First-principles data

Calculations on Ca4LaY3Se8 (R-3m) with r²SCAN+rVV10 yield a Fermi-level density of states of 0.40 per eV per atom.

With r2SCAN meta-GGA, we obtain for Cu4BiP10 (R3m) a Fermi-level density of states of 0.20 per eV per atom.

Calculations on CaZnSb2 (Pnma) with r²SCAN+rVV10 yield a Fermi-level density of states of 0.070 per eV per atom.

With r2SCAN meta-GGA, we obtain for Sr3Au4Al2 (C2/m) a Fermi-level density of states of 0.57 per eV per atom.